First-principles data

NbCrMn2O6 (space group R3, no. 146)
functional: r2SCAN
energy of formation: -2.42 eV per atom

GdPt2Si2 (space group I4/mmm)
functional: r2SCAN
energy of formation: -1.08 eV per atom